Computed values

α-HFeO2, +3% biaxial (010) strain at constant perpendicular cell length / GGA-PBE / mean distance to the nearest neighbour 1.441 Å / shortest distance from H to its first shell of neighbours 0.985 Å / longest distance from H to its first shell of neighbours 0.985 Å
YPdBi (yttrium palladium bismuthide) in F-43m, cell parameters taken from YNiBi / GGA-PBEsol / mean distance to the nearest neighbour 2.769 Å / mean distance from the Pd site to its 8 nearest neighbours 2.769 Å
Ta2NbN3 in P-62m, +4.5% [1-100]/[11-20] shear strain / GGA-PBEsol / mean distance to the nearest neighbour 2.076 Å / shortest distance from N to its first shell of neighbours 2.030 Å / longest distance from N to its first shell of neighbours 2.165 Å
ScGaAlN3 in I4mm, -3% biaxial (001) strain at constant perpendicular cell length / GGA-PBEsol / mean distance to the nearest neighbour 2.020 Å / shortest distance from Sc to its first shell of neighbours 2.092 Å / longest distance from Sc to its first shell of neighbours 2.183 Å